First-principles data

compound & symmetry & method & ρλ figure of merit along the worst transport axis [×10⁻¹⁶ Ω m²] \\
\hline
MgCu9In2 & R-3m & r2SCAN & 11.5 \\